compound; space group; theory; result
Mo-Cr-Mn compound MoCrMn; No. 74; DFT-r2SCAN; "Mo 4d PDOS per atom integrated over occupied states 5.3; Mo 4d-band center vs. EF (occupied states) -2.44 eV; Cr 3d PDOS per atom integrated over occupied states 5.2; Cr 3d-band center vs. EF (occupied states) -2.33 eV; Mn 3d PDOS per atom integrated over occupied states 5.8; Mn 3d-band center vs. EF (occupied states) -2.56 eV"
SrLaCuTe2Se; No. 63; r2SCAN+rVV10; "La 5d PDOS per atom integrated over occupied states 2.0; La 4f PDOS per atom integrated over occupied states 0.2; mean energy of the filled lanthanum 4f states measured from the valence band edge -1.33 eV; Cu 3d PDOS per atom integrated over occupied states 9.8; mean energy of the filled copper 3d states measured from the valence band edge -1.86 eV; Te 5s PDOS per atom integrated over occupied states 1.8"
barium palladium platinum antimonide (Ba2PdPt4Sb3); No. 115; DFT-r2SCAN; "Ba 5p PDOS per atom integrated over occupied states 6.0; Ba 5p-band center vs. EF (occupied states) -13.27 eV; Pd 4d PDOS per atom integrated over occupied states 9.5; Pd 4d-band center vs. EF (occupied states) -2.13 eV; Pt 5d PDOS per atom integrated over occupied states 9.2; Pt 5d-band center vs. EF (occupied states) -3.18 eV"
La-Rh-Pt-Au compound La4RhPtAu2; No. 10; DFT-r2SCAN; "Pt 5d PDOS per atom integrated over occupied states 8.9; Pt 5d-band center vs. EF (occupied states) -3.71 eV; Au 5d PDOS per atom integrated over occupied states 9.6; Au 5d-band center vs. EF (occupied states) -5.08 eV"
Mg-In compound Mg2In; No. 59; DFT-r2SCAN; "In 5s PDOS per atom integrated over occupied states 1.6; In 5s-band center vs. EF (occupied states) -5.77 eV; In 5p PDOS per atom integrated over occupied states 3.4; In 5p-band center vs. EF (occupied states) -2.67 eV"
RaSe2F10; No. 15; r2SCAN+rVV10; "Se 4p PDOS per atom integrated over occupied states 1.7; mean energy of the filled selenium 4p states measured from the valence band edge -5.35 eV; F 2p PDOS per atom integrated over occupied states 5.5; mean energy of the filled fluorine 2p states measured from the valence band edge -2.79 eV"
Ca-Ni-Cu compound Ca2NiCu2; No. 71; DFT-r2SCAN; "Ni 3d PDOS per atom integrated over occupied states 9.1; Ni 3d-band center vs. EF (occupied states) -1.32 eV; Cu 3d PDOS per atom integrated over occupied states 9.8; Cu 3d-band center vs. EF (occupied states) -3.20 eV"
Co-Rh compound CoRh5; No. 10; DFT-r2SCAN; "Co 3d PDOS per atom integrated over occupied states 7.6; Co 3d-band center vs. EF (occupied states) -2.89 eV; Rh 4d PDOS per atom integrated over occupied states 8.2; Rh 4d-band center vs. EF (occupied states) -3.08 eV"
V-W-Al compound VW2Al; No. 131; DFT-r2SCAN; "V 3d PDOS per atom integrated over occupied states 3.9; V 3d-band center vs. EF (occupied states) -1.35 eV; W 5d PDOS per atom integrated over occupied states 5.1; W 5d-band center vs. EF (occupied states) -2.44 eV; Al 3p PDOS per atom integrated over occupied states 2.4; Al 3p-band center vs. EF (occupied states) -3.07 eV"
CaFe4(PO4)4; P1; r2SCAN+U; "Fe 3d PDOS per atom integrated over occupied states 5.9; mean energy of the filled iron 3d states measured from the valence band edge -5.15 eV; P 3p PDOS per atom integrated over occupied states 1.0; mean energy of the filled phosphorus 3p states measured from the valence band edge -6.73 eV; O 2p PDOS per atom integrated over occupied states 5.1; mean energy of the filled oxygen 2p states measured from the valence band edge -4.53 eV"
Na2CaHgSb2; Pmc21; r2SCAN+rVV10; "Hg 5d PDOS per atom integrated over occupied states 9.9; mean energy of the filled mercury 5d states measured from the valence band edge -7.58 eV; Sb 5s PDOS per atom integrated over occupied states 1.8; mean energy of the filled antimony 5s states measured from the valence band edge -9.15 eV; Sb 5p PDOS per atom integrated over occupied states 4.6; mean energy of the filled antimony 5p states measured from the valence band edge -2.01 eV"
cesium rubidium titanium telluride (CsRbTiTe3); No. 12; r2SCAN+rVV10; "Te 5s PDOS per atom integrated over occupied states 1.8; mean energy of the filled tellurium 5s states measured from the valence band edge -9.91 eV; Te 5p PDOS per atom integrated over occupied states 4.8; mean energy of the filled tellurium 5p states measured from the valence band edge -1.34 eV"
Cs2AgPdF6; Fm-3m; DFT-r2SCAN; "F 2p PDOS per atom integrated over occupied states 5.7; F 2p-band center vs. EF (occupied states) -4.16 eV"
Y-Pd-Zn compound YPdZn; No. 63; DFT-r2SCAN; "Y 4d PDOS per atom integrated over occupied states 2.2; Y 4d-band center vs. EF (occupied states) -2.17 eV; Pd 4d PDOS per atom integrated over occupied states 9.4; Pd 4d-band center vs. EF (occupied states) -3.49 eV; Zn 3d PDOS per atom integrated over occupied states 10; Zn 3d-band center vs. EF (occupied states) -7.36 eV"
La-Cu-Ga compound LaCu3Ga2; No. 194; DFT-r2SCAN; "La 5d PDOS per atom integrated over occupied states 2.2; La 5d-band center vs. EF (occupied states) -1.99 eV; La 4f PDOS per atom integrated over occupied states 0.1; La 4f-band center vs. EF (occupied states) -1.50 eV; Cu 3d PDOS per atom integrated over occupied states 9.7; Cu 3d-band center vs. EF (occupied states) -3.25 eV"
Ba-Rh-In compound Ba3Rh3In; No. 63; DFT-r2SCAN; "In 5p PDOS per atom integrated over occupied states 2.2; In 5p-band center vs. EF (occupied states) -2.29 eV"